Computed values

Task: estimate the r²SCAN+U result for LiNiMnO4 (space group Imma).
Answer: hole effective mass in the lightest direction 1.34 mₑ, effective hole mass m_h* along the direction of largest mass 2.99 mₑ, valence-band DOS effective mass 2.00 mₑ, energy separation between the highest and second-highest valence bands at the VBM k-point 0.01 eV, closest approach in energy of the top valence band to the next lower band around the VBM 0.01 eV and splitting between the spin-up and spin-down valence band maxima 1.28 eV